Compound & Case & Theory & Remark & Result \\
\hline
buckled-dimer Si$_{0.5}$Ge$_{0.5}$(100)p(2×2) surface without adsorbates & surface Si atom (bonded to Si and 2 Ge, and to N of the adsorbate; 0.5 Å below the adsorbate-free surface's top heavy atom) beside intact adsorbed trisilylamine, adsorbed at an areal density of 0.82/nm² & r²SCAN on r²SCAN+rVV10 geometries & one random arrangement of the alloy; at best metastable, as a reacted form is lower & Bader atomic charge q(Si) in the electronic ground state 0.45 e; Bader charge on Si in the core-hole state, including the charge of the hole -0.23 e \\
F-terminated Si(111) (one F per top-layer Si atom) & surface Si atom (bonded to 3 Si, and to Cl of the adsorbate; 1.6 Å below the adsorbate-free surface's top heavy atom) beside reacted AlMe2Cl (turned into C2H6AlClF (with F from the slab, on Si)), adsorbed at an areal density of 0.87/nm² & r²SCAN on r²SCAN+rVV10 geometries & an idealized termination; other products may be lower & Bader atomic charge q(Si) in the electronic ground state 0.44 e; Bader charge on Si in the core-hole state, including the charge of the hole -0.64 e \\
4H-SiC & ($\mathrm{B_{C}}$–$\mathrm{Al_{Si}}$) defect complex, 4H phase, charge state 0, on the C site coordinated by 4 Si at 1.89 Å and the Si site coordinated by 4 C at 1.89 to 1.90 Å & DFT (r2SCAN) & - & average Bader charge of 3 Si atoms 2.4 Å from the defect center 2.59 e; average Bader charge of 3 C atoms 2.5 Å from the defect center -2.75 e; atoms-in-molecules (AIM) charge of one silicon atom 3.3 Å from the defect's center 2.74 e; average Bader charge of 2 Si atoms 3.7 Å from the defect center 2.74 e; average Bader charge of 2 C atoms 3.8 Å from the defect center -2.65 e; atoms-in-molecules (AIM) charge of one carbon atom 3.9 Å from the defect's center -2.67 e \\
pristine (0001) facet of β-phase Si$_3$N$_4$ & surface Si atom (bonded to 3 N, and to F of the adsorbate; 0.4 Å below the adsorbate-free surface's top heavy atom) beside intact adsorbed octafluorocyclobutane, adsorbed at an areal density of 0.67/nm² & r²SCAN on r²SCAN+rVV10 geometries & the surface is metastable, as it has a lower form; at best metastable, as a reacted form is lower & Bader atomic charge q(Si) in the electronic ground state 3.02 e; Bader charge on Si in the core-hole state, including the charge of the hole 2.91 e \\
amorphous HfO2 with 6.7 OH per nm² & Si atom (in CH3Cl2Si; bonded to C and 2 Cl, and to O of the surface) of reacted SiMeCl3 (split into CH3Cl2Si (on O) and Cl (on Hf)), coverage 0.84 per nm² & r²SCAN on r²SCAN+rVV10 geometries & one small patch, and a learned potential made the glass; other products may be lower & Bader atomic charge q(Si) in the electronic ground state 2.94 e; Bader charge on Si in the core-hole state, including the charge of the hole 2.44 e; Bader electron gain ΔN of the adsorbate in response to core ionization (overestimates the transferred charge) 0.28 \\